First-principles data

rhombohedral Fe3Li3NbO8 (R-3m)
functional: PW91
DOS near E_F (about ±0.4 eV): 0.322 states/eV per atom
spin polarisation near the Fermi level: -78.26 %
largest atomic spin magnetic moment: 3.860 μB

cubic CRu3Sn (Pm-3m)
functional: PBEsol
V/N: 13.3 Å³/atom